DFT results

At the DD-PBE0 on HSE06 geometries level, the magnesium-carbon pair (MgHf–CO) in ferroelectric orthorhombic HfO2 (charge +1, spin 1/2, on the O site with 3 Hf at a mean 2.10 Å, about C1 symmetry, nucleus: Hf with 6 O at 2.10 to 2.26 Å and 1 C at 2.26 Å, 2.26 Å from the atom with the most spin) (remark: the electron may be partly the host's own; the isotropic part lacks core polarization) shows a Hf-177 isotropic HFCC of -8.16 MHz and a ¹⁷⁷Hf anisotropic hyperfine parameter b (A∥ = a + 2b) of 4.66 MHz.